First-principles data

Crystal & Symmetry & System & Theory & Calculated smallest direct gap [eV] \\
\hline
B4PAsSb2 & No. 25 & at 12 GPa & r²SCAN & 0.275 \\